Simulation summary

diamond cubic Si in Fd-3m, Bi on Si's site, charge 0, spin 1/2, about Td symmetry, nucleus: Si with 4 Si at 2.36 Å, 4.48 Å from the atom with the most spin, mean of 6 alike
functional: HSE
remark: the cell is far too small for this state; the isotropic part lacks core polarization
isotropic part of the ²⁹Si hyperfine tensor: -24.8 MHz
A_dip(²⁹Si) (A∥ = A_iso + 2A_dip): 0.10 MHz

ZrSiO4 in I41/amd, P on Si's site next to P on Si's site, charge +1, spin 1/2, about Cs symmetry, nucleus: Si with 4 O at 1.61 to 1.63 Å, 3.65 Å from the atom with the most spin, mean of 2 alike
functional: HSE
remark: this charge is never the stable one; the isotropic part lacks core polarization
isotropic part of the ²⁹Si hyperfine tensor: -0.11 MHz
A_dip(²⁹Si) (A∥ = A_iso + 2A_dip): -0.54 MHz

beta-silicon nitride, defect pair of Ge at the Si position and Hf at the Si position, charge -1, spin 1/2, about C1 symmetry, nucleus: Si with 4 N at 1.68 to 1.78 Å, 2.89 Å from the atom with the most spin, the higher in isotropic coupling's size of 2 such
functional: PBEsol on HSE06 geometries
remark: this charge is never the stable one; the isotropic part lacks core polarization
isotropic part of the ²⁹Si hyperfine tensor: -4.43 MHz
A_dip(²⁹Si) (A∥ = A_iso + 2A_dip): -7.16 MHz

4H-SiC in P63mc, Si on C's site next to Ti on Si's site, 4H polytype, charge -1, spin 1/2, on the quasi-cubic site of C and the quasi-cubic site of Si, about Cs symmetry, nucleus: Si with 3 C at 1.88 to 1.89 Å and 1 Si at 2.17 Å, 3.82 Å from the atom with the most spin, mean of 2 alike
functional: HSE
remark: the isotropic part lacks core polarization
isotropic part of the ²⁹Si hyperfine tensor: -20.7 MHz
A_dip(²⁹Si) (A∥ = A_iso + 2A_dip): -1.06 MHz

alpha-quartz silica, defect pair of Sn at the Si position and an interstitial Li atom, charge 0, spin 1/2, about C1 symmetry, nucleus: Si with 4 O at 1.59 to 1.62 Å, 3.22 Å from the atom with the most spin
functional: PBEsol on HSE06 geometries
remark: the isotropic part lacks core polarization
isotropic part of the ²⁹Si hyperfine tensor: -8.37 MHz
A_dip(²⁹Si) (A∥ = A_iso + 2A_dip): -1.40 MHz

zircon-type hafnium silicate, defect pair of Ti at the Hf position and a vacant Hf site, charge -1, spin 1/2, about C1 symmetry, nucleus: Si with 4 O at 1.58 to 1.66 Å, 3.21 Å from the atom with the most spin
functional: DD-PBE0 on HSE06 geometries
remark: this charge is never the stable one; the isotropic part lacks core polarization
isotropic part of the ²⁹Si hyperfine tensor: 1.01 MHz
A_dip(²⁹Si) (A∥ = A_iso + 2A_dip): -0.37 MHz